Computed values

ωB97X-D3(BJ) gives gaseous GeCl3(hfac)⁺ (doublet, cation of: trichloro(hexafluoroacetylacetonato)germane) a shortest Ge-Cl distance (center to ligand) of 2.064 Å, a longest Ge-Cl distance (center to ligand) of 2.077 Å, a shortest Ge-O distance (center to ligand) of 1.950 Å, a longest Ge-O distance (center to ligand) of 3.000 Å, a smallest Cl-Ge-Cl angle of 113 degrees and a largest Cl-Ge-Cl angle of 120 degrees.